{"formula": "gaseous NbCl5(NHMe2)⁺", "case": "doublet, in loosely held pieces, cation of: pentachloro(dimethylamine)niobium", "xc": "ωB97X-D3(BJ)", "vibrational zero-point energy [eV]": 2.678}